DFT results

Formula, Symmetry, Theory, Result
C₁₆H₁₈OS, "P1̄, no. 2", r2SCAN+rVV10, effective mass of holes at an angle of 28° to [110] 3.5 m_e; effective mass of holes at an angle of 20° to [11̄0] 5.9 m_e; m* of holes at 14° from the c-axis 30 m_e
Sc₂SrBa₂O₆, "I4/mmm, no. 139", DFT-r2SCAN, basal-plane hole effective mass 0.94 m_e
SrTeS₃, "Pnma, no. 62", r2SCAN+rVV10, c-axis hole effective mass 0.56 m_e; hole effective mass along the b axis 0.65 m_e; hole mass along the a-axis 3.4 m_e
OsCsO₄, "I4₁/a, no. 88", DFT-r2SCAN, basal-plane hole effective mass 12 m_e
CsSrNbO4, P21/m, DFT-r2SCAN, hole effective mass along the b axis 1.6 m_e
Na3LaNp2Te6, C2/m, r2SCAN+rVV10, hole effective mass at 17 degrees from the crystallographic a direction 0.45 m_e; hole effective mass at 17° from the normal to the ab plane 1.3 m_e; hole effective mass along the b axis 1.6 m_e
FeBPO₆H₂, "P3₂21, no. 154", r2SCAN+U, c-axis hole effective mass 4.8 m_e
C₈H₈EuNO₉, "P1̄, no. 2", r2SCAN+rVV10, effective mass of holes at an angle of 11° to [11̄0] 14 m_e; hole effective mass at 9° from the normal to the ab plane 17 m_e; effective mass of holes at an angle of 17° to [110] 46 m_e